Calculated properties

With DFT (PBEsol), we obtain for the band of the symmetric Mo-Cl stretch of Cl bonded to Mo (one mode per cell) at the reacting site before the step O-MoCl4* + BEt3 → O-MoEtCl3* + BEt2Cl (earlier: MoCl5 binds at O-H and loses Cl as HCl) on (101) surface of α-cristobalite SiO2 with 4.9 Q³ silanols/nm² (1.6 nm² supercell) (remark: not checked against measurements; less sure, as it couples to atoms that were held) an infrared band strength per cell for out-of-plane polarisation of 21 km/mol.